compound & symmetry & theory & remark & relaxation-time-normalized electrical conductivity of the undoped crystal parallel to the a axis at 300 K [×10¹⁸ per Ω m s] & relaxation-time-normalized electrical conductivity of the undoped crystal parallel to the a axis at 600 K [×10¹⁸ per Ω m s] & relaxation-time-normalized electrical conductivity of the undoped crystal parallel to the a axis at 900 K [×10¹⁸ per Ω m s] & σ$_b$/τ (undoped, 300 K) [×10¹⁸ per Ω m s] & σ$_b$/τ (undoped, 600 K) [×10¹⁸ per Ω m s] & σ$_b$/τ (undoped, 900 K) [×10¹⁸ per Ω m s] \\
\hline
Ag$_2$HgSnSe$_2$S$_2$ & Fmm2 & r²SCAN + SOC & The undoped crystal's own electrons and holes change the coefficient by 10 μV/K or more up to 10¹⁹ per cm³ at 300 K, up to 10²⁰ at 600 K and up to 10²⁰ at 900 K, and the second set's often at heavier doping and lower temperature too. Those values, of which some even have their sign reversed, hang on the gap, and on giving electrons and holes the same relaxation time. r2SCAN usually makes a gap too narrow. HSE06 gives these bands a gap of 0.59 eV & 0.46 & 1.6 & 3.2 & 0.30 & 1.2 & 2.6 \\